Simulation summary

At the PET-MAD-S 1.6 (machine-learned potential) level, ZnLaSb in P63/mmc (remark: doubtful: it relaxed to a cell whose proportions differ from the given one's by over 8%) shows an incompressibility of 54 GPa.
According to DFT-r2SCAN, Ni2PtCo2Mn3 in Fmm2 (remark: doubtful: it relaxed to a cell whose proportions differ from the given one's by over 8%) has a DOS within ~0.4 eV of E_F of 0.633 states/eV per atom and a maximum spin magnetic moment on a single atom of 3.814 μ_B.